{"compound": "product complex of the gas-phase ligand exchange Ta((CH3)3CN)(N(CH3)2)3 + SiH2I2 → Ta((CH3)3CN)(N(CH3)2)2I + SiH2IN(CH3)2", "system": "2S+1 = 1", "method": "PW6B95-D3(BJ)//ωB97X-D3(BJ)", "remark": "not checked against measurements", "enthalpy relative to the separated reactants at 298 K [kJ/mol]": -153.2}
{"compound": "gas-phase adduct of Sn(NH₂)Cl with NH₃ preceding protonolysis to Sn(NH₂)₂ and HCl", "system": "2S+1 = 1", "method": "PW6B95-D3(BJ)//ωB97X-D3(BJ)", "remark": "not checked against measurements", "enthalpy relative to the separated reactants at 298 K [kJ/mol]": -57.3}
{"compound": "gas-phase CoCl₂ + Al(C₂H₅)₃ ligand-exchange product complex before dissociation into Co(C₂H₅)Cl and Al(C₂H₅)₂Cl", "system": "spin quartet", "method": "PW6B95-D3(BJ)//ωB97X-D3(BJ)", "remark": "not checked against measurements", "enthalpy relative to the separated reactants at 298 K [kJ/mol]": -171.5}
{"compound": "entrance-channel complex of the gas-phase HfH₃Cl + BH₃ → HfH₄ + BH₂Cl exchange reaction", "system": "2S+1 = 1", "method": "r²SCAN-D4//ωB97X-D3(BJ)", "remark": "not checked against measurements", "enthalpy relative to the separated reactants at 298 K [kJ/mol]": -253.7}
{"compound": "reactant complex (RC) of the oxidative addition RhH(PF₃)₃(g) + HI(g) → RhH₂I(PF₃)₃(g)", "system": "2S+1 = 1", "method": "PW6B95-D3(BJ)//ωB97X-D3(BJ)", "remark": "not checked against measurements", "enthalpy relative to the separated reactants at 298 K [kJ/mol]": -38.8}
{"compound": "intermediate of the gas-phase protolysis PtH(CH3)(cod) + H2 → PtH2(cod) + CH4", "system": "singlet, whose only reacting bonds are the old Pt-C and the new Pt-H; cod: 1,5-cyclooctadiene", "method": "PW6B95-D3(BJ)//ωB97X-D3(BJ)", "remark": "not checked against measurements", "enthalpy relative to the separated reactants at 298 K [kJ/mol]": 46.6}
{"compound": "pre-reaction complex for the gas-phase abstraction reaction InF₃ + GeH₃ → InF₂ + GeH₃F", "system": "S = 1/2", "method": "r²SCAN-D4//ωB97X-D3(BJ)", "remark": "not checked against measurements", "enthalpy relative to the separated reactants at 298 K [kJ/mol]": -58.9}
{"compound": "post-reaction complex of the gas-phase protolysis ScHCl₂ + H₂ → ScH₂Cl + HCl", "system": "2S+1 = 1", "method": "r²SCAN-D4//ωB97X-D3(BJ)", "remark": "not checked against measurements", "enthalpy relative to the separated reactants at 298 K [kJ/mol]": 169.5}